Within DFT (PBEsol), Ta substituting for Cu at the Σ5 (210)[001] symmetric tilt grain boundary in fcc Cu (one Ta atom per 0.14 nm² of boundary, pulled along its normal at 0 K with the lateral lattice held, 30-site bicrystal 3.6 Å across at its narrowest with boundaries 12 Å apart, strain counted from the clean bicrystal's length, tension positive) (remark: not fully relaxed) is found to have a normal stress (at 30.75% strain) of 15.7 GPa, a normal stress (at 31.5% strain) of 16.2 GPa and a normal stress (at 33% strain) of 15.7 GPa.